First-principles data

RbKMn2Ga4(PO4)6·4H2O (C2) was studied in r2SCAN+U, where its formation energy equals -2.15 eV per atom. Within r²SCAN, Fe2P2Zr (I4/mmm) is found to have a formation energy of -0.79 eV per atom. Within r2SCAN+rVV10, Ca3Pd2 (R-3) is found to have a formation energy of -0.59 eV per atom. RbTi2OSe2 (P4/mmm) was studied in r²SCAN, where its formation energy equals -1.95 eV per atom.